Computed values

Q: What does PBEsol give for rhombohedral TiTa2CrN4 (#160)?
A: The cell volume per atom is 10 Å³ per atom.

Task: estimate the HISS result for TiRhCuSn (F-43m).
Answer: cell volume per atom 15 Å³ per atom

Q: What does MS1 give for trigonal HfNbS4 (#164) (+1.6% uniaxial strain along [1-100])?
A: The theoretical E_gap is 0.0 eV.

Task: estimate the PBEsol result for tetragonal CrNi2Al3 (#123) (+1% biaxial strain in the (001) plane) (remark: not the ground state).
Answer: density of states within about 0.4 eV of the Fermi energy 0.614 states/eV per atom, maximum atom-resolved spin moment 1.951 Bohr magnetons, elastic strain energy 0.528 meV atom⁻¹ and mean biaxial stress (tension positive) 0.685 GPa

Q: What does rev-vdW-DF2 give for trigonal VPt2S6 (#164) (at 8 GPa)?
A: The density of states within about 0.2 eV of the Fermi energy is 0.305 states/eV per atom, the spin polarization near EF is 62.79 %, the maximum atom-resolved spin moment is 1.241 Bohr magnetons, the magnetocrystalline anisotropy energy (positive for an easy axis) is 0.018 meV atom⁻¹, the MAE per unit volume (positive for easy-axis anisotropy) is 0.182 MJ/m³ and the orbital magnetic moment μL of the most magnetic species is -0.026 Bohr magnetons.

Q: What does rev-vdW-DF2 give for rhombohedral Hf2TaSe6 (#148) (-0.8% biaxial strain in the (0001) plane)?
A: The cell volume per atom is 23 Å³ per atom.

Q: What does TM give for Cd4Sn2S3Se3 (Cm)?
A: The density of states within about 0.4 eV of the Fermi energy is 0.129 states/eV per atom.

Task: estimate the r2SCAN result for monoclinic Mg3SnSi2O8 (#12).
Answer: conduction-band effective mass 2.15 m₀